| Compound | Space group | Method | Formation energy from the elements [eV/atom] |
|---|---|---|---|
| Tc3Sr2O8 | #65 | HSE | -2.06 |